First-principles data

Crystal & Symmetry & System & Theory & Result \\
\hline
trigonal HfTa$_3$Nb$_2$N$_6$ & P3m1 & neutral hafnium-site vacancy ($\mathrm{V_{Hf}}$), 48-atom cell, from the pure elements & PBEsol & formation enthalpy 1.70 eV \\
hexagonal ZrNiGe & P6$_3$mc & - & PBEsol+DMFT & calculated E$_{gap}$ 0.00 eV \\
monoclinic Sn$_2$Ge$_7$C$_3$ & Cm & - & HSE03 & mean density of states in a window of roughly ±0.4 eV centred on E$_F$ 0.039 states/eV per atom \\
Mg2NF & I41/amd & (001) surface, 10.0 Å film & HSE06 & calculated E$_{gap}$ 3.01 eV \\
monoclinic SnSiS$_2$Te$_2$ & P2$_1$ & - & LAK & calculated E$_{gap}$ 1.80 eV \\
monoclinic TiMo$_2$NbC$_4$ & C2/m & - & r2SCAN & cell volume per atom 10.5 Å3/atom \\
monoclinic TaNb$_3$Se$_3$S$_3$ & Pm & - & r2SCAN & formation enthalpy -1.10 eV atom⁻¹ \\
hexagonal NaSrBi & P-62m & (10-10) surface, 21.6 Å film & r2SCAN & E$_{vac}$ − E$_{VBM}$ 3.03 eV \\